Task: estimate the r2SCAN+rVV10//rev-vdW-DF2 result for BF* on Ir(211) (remark: the same calculation in rev-vdW-DF2 missed its lab check).
Answer: ΔEf (vs. BH3(g), HF(g), H2(g)) -3.83 eV